Calculated properties

According to r²SCAN, Au1 Sn2 (space group I4/mcm, No. 140) has a formation energy per atom of 0.04 eV/atom. As measured, Au1 Sn2 (ε, Pbca) has a formation enthalpy of -42.43 kJ/mol (273 K).

According to r²SCAN+rVV10, Be2 Cl6 Mg1 (space group C2, No. 5) has a formation energy per atom of -1.83 eV/atom.

According to r²SCAN, Ba1 Ga1 Si1 (space group P-6m2, No. 187) has a formation energy per atom of -0.56 eV/atom.

At the r²SCAN+rVV10 level, Pt2 S3 Tl1 (space group P6_3mc, No. 186) shows a formation energy per atom of -0.52 eV/atom.

According to r²SCAN+rVV10, As2 Ir2 K1 (space group I4/mmm, No. 139) has a formation energy per atom of -0.51 eV/atom.

At the r²SCAN level, Bi2 Li3 S4 Se2 Y1 (space group P-3m1, No. 164) shows a formation energy per atom of -1.26 eV/atom.

According to r²SCAN+rVV10, CaPt2Al2 (space group P4/nmm) has a formation energy per atom of -1.07 eV/atom.

At the HSE06 level, SiP2 (silicon diphosphide) (space group P-42_1m, No. 113) shows a formation energy per atom of -0.13 eV/atom.

At the r²SCAN level, Ge1 Ni1 Pt1 (space group P4/nmm, No. 129) shows a formation energy per atom of -0.37 eV/atom.

At the GGA-PBE level, LiMg2In (space group Fm-3m) shows a formation energy per atom of -0.16 eV/atom.

At the optB86b-vdW level, Bi2 Li4 Te1 (space group Fmmm, No. 69) shows a formation energy per atom of -0.56 eV/atom.

According to r²SCAN, Al6 Cu1 Li1 (space group Fm-3m, No. 225) has a formation energy per atom of -0.04 eV/atom.

At the GGA-PBEsol level, H6 Tc1 Y2 (space group P-3m1, No. 164) shows a formation energy per atom of -0.48 eV/atom.

According to r²SCAN+rVV10, ThOTe (space group P4/nmm) has a formation energy per atom of -2.93 eV/atom.

At the r²SCAN+rVV10 level, Al4 Cr1 H5 O10 (space group P2_1/m, No. 11) shows a formation energy per atom of -2.41 eV/atom.

According to r²SCAN+rVV10, Ca1 La1 Li1 Se3 (space group Imm2, No. 44) has a formation energy per atom of -2.08 eV/atom.